Task: estimate the PET-OMAD-S (machine-learned potential) result for a Mo-on-W substitution in HfW4O12 in No. 139 (1 in 16).
Answer: substitution energy 0.2 eV

Q: What does DFT-PBEsol give for Te substituting for S (site 1 of 2) in Sc2S3 in Fddd (1 in 24)?
A: The substitution energy is 1.6 eV.